Calculated properties

Calculations on ordered AlP0.5As0.5 [P-4m2] ((001) in-plane biaxial strain of +1.5%) with PBEsol yield a lattice strain Δd/d0 of the (001) planes of -1.560 %.
Calculations on TiSi3Ru4 [Im-3m] with PBEsol yield a V/N of 12.6 A^3/atom.